| Crystal | Space group | System | Theory | Remark | Result |
|---|---|---|---|---|---|
| LaHSe | P-6m2 | - | r2SCANh | - | magnetic moment 0.00 μ_B/atom |
| Tl2Pt3Sb2O12 | C2/m, No. 12 | - | HSE06 hybrid DFT | - | theoretical direct band gap 1.44 eV |
| MgHg4S5 | I-4m2 | - | r2SCAN+rVV10 | - | magnetic moment 0.00 μ_B/atom |
| VOF3 | R-3 | - | DD-r2SCANH | - | theoretical band-gap energy 8.66 eV |
| Ba2Ca2Zn3As3F5 (1 0 7) surface | P4/nmm, No. 129 | - | r2SCAN meta-GGA | - | surface energy 0.46 J/m2 |
| BaLaCu2O6 (1 1 0) surface | Fm-3m, No. 225 | - | r2SCAN meta-GGA | - | surface energy 1.05 J/m2 |
| YbYHf2Si8C3N11 | P1, No. 1 | temperature: 300 | HSE06 hybrid DFT | - | phonon thermal conductivity in the direction of highest conductivity at 300 K from HSE06 Boltzmann transport calculations 2.93 W/(m K); direction-averaged LTC in the isotopically pure limit at 300 K (phonon BTE at the HSE06 level) 2.75 W/(m K); fraction of the scattering of heat-carrying phonons arising from four-phonon (4ph) processes in an HSE06 Boltzmann transport calculation at 300 K 9.9 %; phonon mean free path at 50% cumulative lattice thermal conductivity at 300 K (BTE, HSE06) 4.1 nm; aa component of the lattice thermal conductivity tensor at 300 K (phonon Boltzmann equation, DFT-HSE06) 2.76 W/(m K); κ_lat along the b axis at 300 K from the phonon Boltzmann equation in HSE06 2.90 W/(m K) |
| ordered FeGa0.25Al0.75 | Pmmm, No. 47 | - | DFT (PBEsol) | - | maximum spin polarization of the phonon-limited current over all directions 0.00 %; magnitude of the mean spin polarization P of the phonon-limited conductivity 0.00 %; smallest principal value of the phonon-limited resistivity tensor at 300 K 33.08 μΩ cm |
| Ta5NiGa3 | P63/mcm, No. 193 | - | r2SCAN meta-GGA | - | formation enthalpy -0.27 eV per atom |
| ZnGeN2 | I-42d | temperature: 300, grain: 20 | r2SCAN meta-GGA | - | r2SCAN Boltzmann-transport lattice thermal conductivity κ_l along the best-conducting direction at 300 K 69.22 W/(m K); average lattice thermal conductivity κ_L at 300 K without isotope scattering (Boltzmann transport equation, r2SCAN) 70.05 W/(m K); r2SCAN BTE 4ph share of heat-carrying phonon scattering at T = 300 K 3.5 %; κ-weighted median phonon MFP (r2SCAN, BTE, 300 K) 314.0 nm; lattice contribution to the thermal conductivity along a at 300 K (Boltzmann transport, r2SCAN functional) 61.57 W/(m K); component of the lattice thermal conductivity tensor along b at 300 K (DFT-r2SCAN, BTE) 61.57 W/(m K) |
| WONI | Pnma, No. 62 | - | G0W0 with spin-orbit coupling | - | theoretical band-gap energy 1.10 eV |
| titanium dichloride | Cmcm, No. 63 | - | r2SCAN+U+rVV10 | the magnetic order is undecided | magnetic moment 0.00 μ_B/atom |
| Ag2Ni3Mn3FePd(AsO4)2(PO4)4 | C2, No. 5 | - | r2SCAN+U | - | volume 11.6 Å³ per atom |
| VMoO5F | P21, No. 4 | - | r2SCAN+U with the gap of HSE06, with independent particles | - | imaginary part of the film's refractive index at 248 nm 1.37; thin-film refractive index (n) at λ = 248 nm 2.90 |
| LuBiS3 | P21/m, No. 11 | temperature: 300 | Boltzmann equation in PET-MAD, on a structure that the potential relaxed and DFT didn't | - | orientationally averaged κ_ph at T = 300 K from the BTE with MLIP force constants 2.27 W/(m K); lattice thermal conductivity along the most conductive direction at 300 K from the Boltzmann transport equation with a machine-learned potential 3.40 W/(m K); smallest eigenvalue of κ_lat (ML potential, phonon BTE, T = 300 K) 1.22 W/(m K); lattice thermal conductivity anisotropy ratio κ_max/κ_min at 300 K (BTE, machine-learned potential) 2.79; MLIP-BTE average κ_lat at 300 K with no isotope scattering 2.27 W/(m K); phonon ⟨Γ/ω⟩ at 300 K (MLIP, BTE) 2.58 % |
| ZrTl3 (1 1 4) surface | I4/mmm, No. 139 | - | r2SCAN+rVV10 | - | workfunction 3.99 eV |
| KVWO6 | Cc, No. 9 | - | r2SCAN meta-GGA | - | theoretical band-gap energy 2.55 eV |
| Cu4Se5S | Pmmn | - | isotropic Eliashberg theory in r2SCAN | - | r2SCAN-based critical temperature within the isotropic Migdal–Eliashberg formalism 2.9 K |
| TlAg2Ga3Al4Se12 | P21, No. 4 | - | r2SCAN meta-GGA | - | formation enthalpy -0.79 eV per atom |
| YBeAl | P-6m2, No. 187 | - | r2SCAN meta-GGA | - | ρ_calc 3.64 g/cm3; crystal binding energy relative to isolated atoms 4.14 eV per atom; N(E_F) 0.242 per eV per atom |
| Mg2ZnAs2 | I41/acd, No. 142 | temperature: 300 | Boltzmann equation in PET-MAD, on a structure that the potential relaxed and DFT didn't | - | orientationally averaged κ_ph at T = 300 K from the BTE with MLIP force constants 0.92 W/(m K); lattice thermal conductivity along the most conductive direction at 300 K from the Boltzmann transport equation with a machine-learned potential 0.98 W/(m K); smallest eigenvalue of κ_lat (ML potential, phonon BTE, T = 300 K) 0.81 W/(m K); lattice thermal conductivity anisotropy ratio κ_max/κ_min at 300 K (BTE, machine-learned potential) 1.21; MLIP-BTE average κ_lat at 300 K with no isotope scattering 0.92 W/(m K); phonon ⟨Γ/ω⟩ at 300 K (MLIP, BTE) 3.92 % |
| aluminum titanate | Pbam, No. 55 | - | HSE06 hybrid DFT | - | volume 11.4 Å³ per atom |
| TiW4Si3 | I4/mcm | - | r2SCAN meta-GGA | - | hardening of the highest Raman-active phonon for 1% linear compression 22.6 cm-1 |
| Cu4SnP10 | R3m, No. 160 | - | HSE06 hybrid DFT | - | formation enthalpy -0.19 eV per atom |